Calculated properties

| crystal | space group | case | observed | theory | remark | result |
|---|---|---|---|---|---|---|
| monoclinic MoTe2 | P21/m | - | - | PBE+D3(BJ) | - | shortest Te–neighbor distance in the first coordination shell 2.700 Å; longest Te–X distance (X = first-shell neighbor) 2.804 Å |
| tetragonal KN3 | P4/mmm | - | KN3 (I4/mcm): formation enthalpy -1.4 kJ/mol (298 K) | DFT (LDA) | - | ΔE_f -0.42 eV/atom |
| Co | Fm-3m | - | Debye temperature 410 K (cubic); Co (fcc + hcp): transverse speed of sound 2.98 km/s (polycrystal, cast, mixed 33% fcc and 67% hcp); Co (hcp, P63/mmc): longitudinal speed of sound 5798 m/s, or 5.798 km/s (polycrystal) | MEAM (force field) | - | aggregate compressional wave velocity V_P 5.942 km s⁻¹; isotropic aggregate V_S 3.159 km s⁻¹; Debye temperature from elastic constants 471.8 K |
| monoclinic HfTaSe4 | P2/m | - | - | PBE+D3(BJ) | - | shortest Se–neighbor distance in the first coordination shell 2.603 Å; longest Se–X distance (X = first-shell neighbor) 2.655 Å |
| Pd3AlPb2Br2 | Imm2 | at 1.5 GPa | - | DFT (LDA) | - | theoretical E_g 0.00 eV |
| monoclinic TiCo2PtSi4 | Pm | uniaxial [100] strain of -3% | - | DFT-PBE | - | longest Pt–X distance (X = first-shell neighbor) 2.901 Å; average Poisson strain 1.664 % |
| rhombohedral LaTaP2Cl2 | R-3m | - | - | DFT-r2SCAN | - | volume 23.2 Å³ per atom |
| monoclinic ScAlGa2N4 | Pm | - | - | PET-OMat-S+D3(BJ) (machine-learned potential) | - | modulus of rigidity (Hill average) 80.05 GPa; E_VRH 207.5 GPa |
| trigonal Pb3Si2C3 | P3m1 | - | - | DFT-PBEsol | - | volume 19.4 Å³ per atom |
| tetragonal YScN2 | P4/mmm | uniaxial [110] strain of +2% | - | DFT-HSE06 | - | theoretical E_g 0.94 eV |
| CdTe | - | +2.4% [110] uniaxial strain, lateral dimensions fixed | - | bond-order (force field) | - | ΔE vs. the undeformed cell 3.606 meV atom⁻¹; σ (uniaxial, tension positive) 1.397 GPa |
| Cs2Zn3N2Te | P6/mmm | - | - | SevenNet-l3i5 (machine-learned potential) | - | volume 29.3 Å³ per atom |
| tetragonal SnSiO4 | I41md | - | - | PBE0@PBE | - | theoretical E_g 5.02 eV |
| hexagonal WSiC2 | P63mc | - | - | DFT-r2SCAN | - | lowest zone-centre optic mode frequency (negative when imaginary) 54.50 cm⁻¹ |
| hexagonal SiGe | P63mc | (0001) biaxial strain, ε = -3% | - | GFN1-xTB (tight binding) | - | lowest zone-centre optic mode frequency (negative when imaginary) 43.93 cm⁻¹ |
| rhombohedral PtAuIn2Ge2 | R-3m | using the PtAuHg2Ge2 cell parameters | - | RPBE | - | mean density of states in a window of roughly ±0.2 eV centred on E_F 0.392 states/eV per atom |
| orthorhombic GeSnO4 | Cmmm | - | - | DFT-PBE | - | ΔE_f -1.58 eV/atom |
| tetragonal Pb4SnSe5 | I4/mmm | (001) biaxial strain, ε = +1.2% | - | DFT-PBE | - | volume 30.6 Å³ per atom |
| AgI | Fm-3m | - | - | revPBE+D3(BJ) | - | direction-averaged hole mass m_h (harmonic mean) 0.393 mₑ |
| tetragonal ScNbO4 | P-4m2 | - | - | MACE-MPA-0 (machine-learned potential) | - | volume 10.9 Å³ per atom |
| orthorhombic FePd2Pt | Pmmm | using the FeCo2Pt cell parameters | - | DFT-PBE | - | mean density of states in a window of roughly ±0.2 eV centred on E_F 0.974 states/eV per atom; average v_F 3.351 10⁵ m/s; spin polarization around the Fermi energy -8.17 %; largest local magnetic moment (spin contribution) 2.803 Bohr magnetons |
| InAlN2 | P3m1 | at 6 GPa | - | DFT (LDA) | - | volume 12.2 Å³ per atom |
| orthorhombic HfZr2SiO8 | Pmmm | - | - | RPBE | doubtful: it includes the strain energy of another functional's geometry | ΔE_f -2.95 eV/atom |
| Re2Se3S | - | sheet, -1.5% biaxial strain in its plane | - | DFT-PBEsol | - | ⟨d_NN⟩ 2.417 Å; thickness d from the bottommost to the topmost atom 3.642 Å; shortest Se–neighbor distance in the first coordination shell 2.427 Å; longest Se–X distance (X = first-shell neighbor) 2.597 Å |